intermetallic Ta5Mo2 in R-3m, rhombohedral, (0001)-oriented surface, 13.0 Å thick layer by HISS (remark: doubtful: it includes the strain energy of another functional's geometry) => surface formation energy 3.87 J/m²
TiCoPtGa in R3m by MGGAC (remark: doubtful: the average over energy may be far from the value at the Fermi level itself, and can even change the other way) => density of states within about 0.4 eV of the Fermi energy 0.224 states/eV per atom
titanium tantalum silicide (Ti2TaSi6) in C222, orthorhombic by HSE => calculated energy band gap 0.00 eV
LiBa4Sb3O12 in Im-3m, cubic, strontium on the barium site (SrBa), on 1 of 8 sublattice sites by HSE => calculated largest energy gap near the Fermi level 3.543 eV, calculated energy of the lowest unoccupied state relative to the highest occupied state 3.543 eV
Ti2Co3Ga in P-3m1 by r2SCAN+rVV10 => density of states within about 0.4 eV of the Fermi energy 0.357 states/eV per atom, spin polarisation of the electronic states near the Fermi level 75.89 %, largest atomic spin magnetic moment 1.226 Bohr magnetons
intermetallic CaAg3Ga3 in P2_1/m, monoclinic, (010)-oriented surface, 10.9 Å thick layer by GGA-PBEsol => density of states within about 0.2 eV of the Fermi energy 0.423 states/eV per atom
sodium silver chloride (Na2AgCl3) in Immm, orthorhombic, (010)-oriented surface, 11.1 Å thick layer by r²SCAN => electron affinity χ 2.38 eV
B1 YSe, (001)-oriented surface, 5.7 Å thick layer by GGA-PBEsol => density of states within about 0.2 eV of the Fermi energy 0.403 states/eV per atom
magnesium tin indium sulfide (MgSnIn4S8) in R3m, rhombohedral, lead on the indium site (PbIn) (6-fold site), on 1 of 8 sublattice sites by N12 => density of states within about 0.4 eV of the Fermi energy 0.152 states/eV per atom
NbMnAu2 in P4/mmm, neutral Au-on-Mn antisite, 32-atom cell, from the pure elements by SevenNet-l3i5 (machine-learned potential) => defect formation energy -1.56 eV
intermetallic Pd4AuIn in C2/m, monoclinic, (010)-oriented surface, 5.9 Å thick layer by r²SCAN => mean nearest-neighbour (NN) spacing 2.772 Å, geometric slab thickness excluding atomic radii 3.912 Å, shortest interatomic distance 2.760 Å
HfGeO4 in P4/nbm, tetragonal by DD-r2SCANH => calculated energy band gap 6.57 eV
tantalum ruthenium silicide (Ta2RuSi2) in C2/m, monoclinic, (001)-oriented surface, 7.9 Å thick layer by r2SCAN-L => workfunction 4.14 eV
lead zirconium titanium oxide (Pb2ZrTiO6) in R3m, rhombohedral by HSE => calculated largest energy gap near the Fermi level 3.893 eV, calculated energy of the lowest unoccupied state relative to the highest occupied state 3.893 eV
wurtzite-stannite Cu2CdGeS4, arsenic on the sulfur site (AsS) (site 2 of 3), on 1 of 16 sublattice sites by r2SCAN+D3(BJ)-ATM => ΔE_sub 1.69 eV
beta-Cu3V2O8, silicon on the vanadium site (Si_V), on 1 of 4 sublattice sites by GGA-PBEsol (remark: not the ground state) => ΔE_sub 0.52 eV
sodium lanthanum hafnium oxide (NaLaHf2O6) in Imm2, orthorhombic, niobium on the hafnium site (NbHf), on 1 of 8 sublattice sites by PET-OMat-S (machine-learned potential) => ΔE_sub 3.08 eV
YIr2B2 in Fddd by GGA-PBEsol => density of states within about 0.2 eV of the Fermi energy 0.469 states/eV per atom
aluminum oxide (AlO) in I4/mmm, tetragonal by MACE-MPA-0+D3(BJ) (machine-learned potential) => average volume per atom 12.3 Å^3/atom
calcium lanthanum selenide (Ca3La5Se8) in R-3m, rhombohedral by PBEsol+D3(BJ) => density of states within about 0.4 eV of the Fermi energy 0.490 states/eV per atom
tetragonal scheelite BiVO4 in I4_1/a, tetragonal, (101)-oriented surface, 4.7 Å thick layer by PET-OMAD-S (machine-learned potential) => surface formation energy 0.32 J/m²
Ca2CoCuN2 in Pmmm, Ir substituting for Co, 1 in 4 by PBE0 => calculated largest energy gap near the Fermi level 1.750 eV, calculated energy of the lowest unoccupied state relative to the highest occupied state 1.750 eV, total magnetic moment per cell 0.000 Bohr magnetons, largest atomic spin magnetic moment 1.763 Bohr magnetons
Te2Se, neutral selenium-on-tellurium antisite (SeTe) (3-fold site) in a sheet, supercell of 48 atoms by DFT-LDA (remark: doubtful) => electron affinity χ 5.32 eV
Ga5Al2P4Sb3 in Cm, monoclinic, neutral aluminum-on-gallium antisite (AlGa) (site 4 of 5), supercell of 42 atoms by M06-HF => calculated largest energy gap near the Fermi level 5.013 eV, calculated energy of the lowest unoccupied state relative to the highest occupied state 5.013 eV
LaZn2In in Pmma, (001) surface, 7.7 Å film by SevenNet-l3i5 (machine-learned potential) => surface formation energy 0.29 J/m²
FrKAu4P2 in I-4m2 by M11-L => calculated largest energy gap near the Fermi level 0.902 eV, calculated energy of the lowest unoccupied state relative to the highest occupied state 0.902 eV
intermetallic Ca2Pt2In in C2/c, monoclinic, (010)-oriented surface, 5.6 Å thick layer by r²SCAN => surface formation energy 0.93 J/m²
strontium iridium gallium germanide (SrIr4Ga2Ge4), (001) slab, approximately 9 Å thick, indexed in the unit cell of the ordered structure by GGA-PBEsol => lattice parameter a 6.649 Å, mean nearest-neighbour (NN) spacing 2.478 Å, vertical distance between the top and bottom atoms 8.155 Å
RbMgMnCl6 in C2, (100) surface, 6.5 Å film by r2SCAN+rVV10 => ionization energy 7.57 eV
intermetallic TaCuZn2 in P4/mmm, tetragonal, (110)-oriented surface, 3.9 Å thick layer by MS1 => workfunction 4.20 eV
MoPt3 in P63/mmc by vdW-DF-C09 => density of states within about 0.4 eV of the Fermi energy 0.817 states/eV per atom
Rh3NiZn4 in P4/mmm, Pd substituting for Ni, 1 in 4 by r2SCAN+rVV10 => ΔE_sub -0.64 eV